Computed values

amorphous In-Zn oxide (In:Zn = 2:1), Zn atom (bonded to 4 O; 3.68 Å from the defect) at an O vacancy holding one H (charge +1; as H on metal; the missing O was bonded to 3 In; nearest metals In at 1.8 Å, In at 2.1 Å, In at 3.5 Å, In at 3.6 Å and In at 3.6 Å)
functional: LAK on r2SCAN geometries
remark: such values missed their lab check; a learned potential made the glass; includes a lasting rearrangement of the glass; the sign means little, as η is near 1
quadrupole coupling C_Q of ⁶⁷Zn: 21.3 MHz

B11 ZrAg, at the r2SCAN equilibrium geometry
functional: LAK
ballistic conductance per area (across the (001) plane): 0.458 ×10¹⁵ S/m²
ballistic conductance per area (across the (100) plane): 0.590 ×10¹⁵ S/m²
ballistic conductance per area (across the (110) plane): 0.565 ×10¹⁵ S/m²
ballistic conductance per area (across the (101) plane): 0.573 ×10¹⁵ S/m²
ballistic conductance per area (across the (111) plane): 0.565 ×10¹⁵ S/m²